First-principles data

C$_{3}$MoSi$_{2}$ (P6$_{3}$mc) / optB88-vdW / cell volume per atom 11.3 Å³ per atom
GaIn$_{4}$P$_{2}$Sb$_{3}$ (R3m), (0001) in-plane biaxial strain of +2% / TM / cell volume per atom 30.2 Å³ per atom
PbS$_{2}$Sn (R3m) / revPBE0 / cell volume per atom 28.2 Å³ per atom
CdCu$_{2}$Se$_{3}$SiTe (Cm) / r2SCAN meta-GGA / cell volume per atom 23.7 Å³ per atom